DFT results

Formula; Symmetry; Theory; Remark; Energy of mixing from BaSrSbCl and BaSrBiCl in the R3m structure [meV/atom]
BiSr3Ba3Sb2Cl3; Cm; rev-vdW-DF2; doubtful: it includes the strain energy of another functional's geometry; 0.164